Cs2ReCl2F4 (C2/m, monoclinic) by r2SCAN+rVV10 => energy of formation -2.41 eV per atom
β-CsCoO2 by DFT-r2SCAN => energy of formation -1.45 eV per atom
Bi2CuFeO6 (R3, rhombohedral) by r2SCAN+U => calculated least direct gap 0.80 eV
Ba2V3RuAs4 (C2/m, monoclinic) by DFT-r2SCAN => largest atomic moment 1.58 μB, magnetisation 0.00 T, size of the spin polarisation at Fermi level 0.0 %